Calculated properties

When a two-dimensional structure of ordered HfS1.4Se0.6 (No. 8) (1 layer thick) is calculated with HISS, the calculated lowest direct bandgap is 2.157 eV and the hole conductivity effective mass (directional harmonic mean) is 0.263 m_0.
When the (100) surface of La2PdO2 (I4/mmm) (3.9 Å film) is calculated with r2SCAN+D3(BJ)-ATM, the calculated lowest direct bandgap is 1.622 eV.
We ran HSEsol on the (100) surface of CaTaNO2 (I4/mcm) (5.4 Å film) and found that its calculated lowest direct bandgap is 3.641 eV. In experiments on bulk CaTaNO2 (perovskite, Pnma), the optical gap is 2.4 eV (powder, 298 K, diffuse reflectance onset).
When AgZnPO4 (No. 82) is calculated with PBEsol+U, the calculated lowest direct bandgap is 2.409 eV.
When the (10-11) facet of BaCaBiBr (No. 166) (4.5 Å thick film) is calculated with HISS, the calculated lowest direct bandgap is 2.306 eV.
We ran WC on the (101) facet of Ca3Al2O6 (No. 139) (7.2 Å thick film) and found that its calculated lowest direct bandgap is 3.549 eV.
We ran DFT-HSE06 on NaPSe3 (No. 12) and found that its calculated lowest direct bandgap is 2.431 eV.
We ran SOGGA on perovskite LuGaO3 and found that its calculated lowest direct bandgap is 3.863 eV.
When MgCd2STe2 (No. 8) is calculated with DFT-HSE06, the calculated lowest direct bandgap is 1.865 eV.
When the (100) facet of ScGeTaO6 (No. 102) (9.3 Å thick film) is calculated with HSEsol, the calculated lowest direct bandgap is 4.255 eV.
We ran DFT-HSE06 on a (110)-oriented film of BeGeN2 (film thickness ~7 Å, plane indexed on the ordered lattice, Cd replacing the outermost Be atoms) and found that its calculated lowest direct bandgap is 1.899 eV.
We ran SCAN+rVV10 on ordered In0.5Ga0.5Se (No. 12) and found that its calculated lowest direct bandgap is 0.984 eV.
We ran mBEEF on ordered Mg0.4Cd0.6Se0.4Te0.6 (No. 44) and found that its calculated lowest direct bandgap is 1.659 eV.
When CsLiZrF6 (No. 149) is calculated with DFT-HSE06, the calculated lowest direct bandgap is 9.191 eV.
When the (110) facet of SrPbSe2 (No. 123) (12.3 Å thick film) is calculated with DFT-HSE06, the calculated lowest direct bandgap is 1.826 eV.
When ordered In0.5Al0.5Se (No. 2) is calculated with DFT-HSE06, the calculated lowest direct bandgap is 1.374 eV.